Calculated properties

With rVV10, we obtain for ScZnAlO4 in R3m (under uniaxial strain of +2.4% in the [0001] direction, other dimensions fixed) a strain energy of 5.395 meV atom⁻¹ and a uniaxial tensile stress (negative in compression) of 6.570 GPa. With r²SCAN, we obtain for RuPt2NiAl4 in Cmmm a formation energy per atom of -0.89 eV per atom. With r²SCAN, we obtain for RuCoNiAl3 in P4mm (-2% biaxial strain in the (110) plane) an average volume per atom of 11.8 Å³/atom. With PET-OMat-S (machine-learned potential), we obtain for NaIrS2 in P-3m1 a Voigt–Reuss–Hill shear modulus of 37.07 GPa, a modulus of elasticity (Hill average) of 94.84 GPa, an elastic constant C11 of 166.8 GPa, an elastic constant C12 of 55.17 GPa, an elastic constant C13 of 36.18 GPa and an elastic constant C33 of 90.61 GPa.